DFT results

NbBC (#187) was studied in WC, where its density of states within about 0.4 eV of the Fermi level equals 0.361 states/eV per atom.

A Ga-for-Al substitution in Zr6InAl (#200) (1 in every 4 substituted) was studied in vdW-DF3-opt1, where its density of states within about 0.4 eV of the Fermi level equals 1.104 states/eV per atom.